Calculated properties

Ag$_{3}$CuBr$_{8}$ in R$\bar{3}$m, #166, at 4 GPa by PBEsol+DMFT => long-time d-shell moment in the paramagnet (maximum over sites) 0.005 μ_B, largest instantaneous d-shell moment m$_{inst}$ 0.226 μ_B, quasiparticle mass enhancement factor m*/m$_{b}$ 1.000
RuNi2Pt2Pd in P4/mmm by r2SCAN meta-GGA (remark: doubtful) => theoretical electronic band gap 0.00 eV
cadmium manganite in Imma, #74 by PET-OMat-S (machine-learned potential) => mean atomic volume 12.6 Å3/atom
HfZr3Si2Ge2 in Pm by PET-MAD-S 1.6 (machine-learned potential) => formation energy from the elements -0.89 eV atom⁻¹